DFT results

Crystal  Symmetry  Case  Functional  Remark  Transverse orbital magnetoresistance Δρ/ρ at Bλ = 100 T nm (averaged over three axes) [%]  Transverse orbital magnetoresistance Δρ/ρ at Bλ = 1000 T nm (averaged over three axes) [%]  Longitudinal orbital magnetoresistance Δρ/ρ at Bℓ = 100 T nm, averaged over three axes [%]  Longitudinal orbital magnetoresistance Δρ/ρ at Bℓ = 1000 T nm, averaged over three axes [%]
Ti5CuSb3  #193  r2SCAN structure  LAK + Boltzmann transport with a constant mean free path  not checked against measurements  3.3  67  1.3  20
FeB-type HfSi  Pnma  r2SCAN structure, axes b < c < a  r2SCAN+SOC + Boltzmann transport with a constant mean free path  not checked against measurements  4.1  140  1.3  29
Nb5Si3B  P63/mcm  r2SCAN structure  HSE06 + Boltzmann transport with a constant mean free path  not checked against measurements  4.6  88  2.4  30
Sc9Ni5Ge8  #71  r2SCAN structure, axes a < b < c  PBEsol + Boltzmann transport with a constant mean free path  not checked against measurements  2.5  64  1.1  21